When the magnesium lanthanum platinum germanide MgLaPtGe<sub>2</sub> in I-4m2 is calculated with HSE06, the formation enthalpy is -0.93 eV atom⁻¹.
We ran HSE06 on MgGe<sub>2</sub>S<sub>2</sub>Se in I4/mmm and found that its formation enthalpy is -0.55 eV atom⁻¹.
When AgTeO<sub>3</sub> in P2<sub>1</sub>/m is calculated with HSE06, the formation enthalpy is -0.68 eV atom⁻¹.
We ran r2SCAN+rVV10 on Co5IrNi2Si4 in I-42m and found that its formation enthalpy is -0.20 eV atom⁻¹.
When the cobalt molybdenum nitride Co<sub>3</sub>MoN<sub>4</sub> in Pmn2<sub>1</sub> is calculated with PBEsol, the formation enthalpy is -0.10 eV atom⁻¹.
When Ag2HgGeS4 in I-4 is calculated with optB88-vdW, the formation enthalpy is -0.30 eV atom⁻¹.
We ran PBEsol on ordered BaTa<sub>0.5</sub>Nb<sub>0.5</sub>O<sub>3</sub> in Fm-3m and found that its formation enthalpy is -3.03 eV atom⁻¹.
We ran PBEsol on ordered In<sub>0.6</sub>Ga<sub>0.4</sub>As in R3m and found that its formation enthalpy is -0.22 eV atom⁻¹.